Calculated properties

trigonal Ta$_{2}$Os (P$\bar{3}$m1) was studied in PBEsol (remark: without LO-TO splitting), where its highest Γ-point phonon frequency equals 204 cm⁻¹.